Calculated properties

Formula & Symmetry & System & Functional & Result & measured \\
\hline
Ba1 Cu14 O8 & C2/c, #15 & - & r2SCAN+U & mean atomic volume 14 A^3/atom & - \\
Bi1 K1 O6 Ti2 & P4/mmm, #123 & - & a learned potential, on a structure that the potential relaxed and DFT didn't & MLIP-relaxed volume (no DFT relaxation) 11.66 A^3/atom; energy of formation ΔE$_{f}$ from a machine-learned interatomic potential at the geometry optimized with that potential rather than DFT -2.564 eV atom⁻¹; energy relative to competing phases from a machine-learning potential, on a geometry optimized with the potential but not with DFT 69 meV per atom & - \\
Cu1 Ge1 & P6$_{3}$/mmc, #194 & - & DFT-r2SCAN & magnetization M 0.0 Bohr magnetons per atom & - \\
Ca2TcC2 & Pnma & (011) surface & DFT-PBEsol & E$_{vac}$ − E$_{F}$ 2.0 eV & - \\
F24 Ge4 Hg9 Y2 & P$\bar{1}$, #2 & - & r2SCAN+D4 & density 7.23 g/cm3; decomposition energy (negative if stable) 34 meV per atom; electronic density of states at the Fermi level N(E$_{F}$) 0.05 per eV per atom & - \\
wurtzite ZnS & P63mc & - & HSE06+D3 & theoretical direct band gap 3.53 eV; density 4.20 g/cm3; decomposition energy (negative if stable) 5 meV per atom & band gap = 3.91 eV (2H, 2 K, gap at Gamma), density = 4.09 g/cm³ (wurtzite 2H, X-ray density) \\
As5 Li1 Mg1 Si3 & Pna2$_{1}$, #33 & - & DFT-r2SCAN & theoretical direct band gap 1.79 eV & - \\
B8 O3 Sc7 & P$\bar{3}$m1, #164 & - & DFT-r2SCAN & compression modulus 193 GPa & - \\